Calculated properties

Formula & Symmetry & Theory & Sizes of the largest moments within atomic spheres (Fe) [μB] & Sizes of the largest moments within atomic spheres (O) [μB] \\
\hline
FeZnBiO5 & P2_1/c, No. 14 & HSE & 3.91 & 0.18 \\